DFT results

an extra Mo atom in amorphous Al2O3, mean over cells' lowest sites | DD-PBE0 on r2SCAN geometries (remark: not checked against measurements; a learned potential made the glass) | transition level ε(+4/+3) measured from the VBM 2.74 eV
rhombohedral indium gallium zinc oxide in R3m, #160, niobium-on-gallium substitution, ordered model, charge +2, no free-carrier scattering, 1e20 defects/cm³, averaged over directions | r2SCAN + T-matrix and Boltzmann transport (remark: this method missed its lab check on dopants that give free carriers; the defect's scattering is probably a little low; the real, disordered material conducts heat much less well) | lattice thermal conductivity κL at 300 K including only the force-constant perturbation of the defect 22.4 W/(m K)
c-silicon, pair made of the carbon interstitial and gallium on a lattice site, charge 0, spin 1/2, about C2v symmetry, nucleus: Ga with 1 C at 1.92 Å and 2 Si at 2.32 Å, part of the defect, 1.92 Å from the atom with the most spin | r2SCAN on HSE06 geometries (remark: the isotropic part lacks core polarization; in a test radical the isotropic part was over 25% off the all-electron value) | A_iso(⁶⁹Ga) -79.8 MHz | anisotropic part (A∥ − a_iso)/2 of the ⁶⁹Ga hyperfine interaction 0.11 MHz
clean ruthenium (0001) surface, reaction Hf(NMe2)4 → C8H23HfN4* + H* (by C-H scission; Hf(NMe2)4 = tetrakis(dimethylamido)hafnium) at a full inhibitor layer of diethyl sulfide (bound by Et2S → C2H5S* + C2H5*; 2.5 per nm²), less one molecule per cell,, 1.57 nm² cell, gas at 10 Pa | transition-state theory on r2SCAN+rVV10 (remark: not checked against measurements; no path to this product was searched; the inhibitors move aside, over an unknown barrier; with estimated vibrations) | log10(k_rev/s⁻¹) at 250 °C -1.6